DFT results

When the sodium uranium osmium nitride Na₄U₃OsN₈ [R3̄m] is calculated with r2SCAN meta-GGA, the formation energy is -0.89 eV per atom.